crystal & system & theory & remark & initial-state O 1s core-level shift (CLS) from the mean O binding energy in the defect-free film [eV] & initial-state O 1s core-level binding energy shift relative to the same atom in the defect-free structure [eV] \\
\hline
InGaZnO₄ in the amorphous state & O atom (bonded to 1 In, 1 Ga and 1 Zn; to 2 In, 1 Ga and 1 Zn without the defect; 3.00 Å from the defect) at an O vacancy (charge +2; the missing O was bonded to 3 In and 1 Ga; nearest metals In at 2.2 Å, Ga at 2.2 Å, In at 2.4 Å, In at 2.9 Å and Zn at 3.5 Å) & DFT-r2SCAN & not checked against measurements; a learned potential made the glass; without the cell's charged background, about 0.2 eV higher per unit of positive charge; with the core hole its sign may differ & 0.28 & -0.02 \\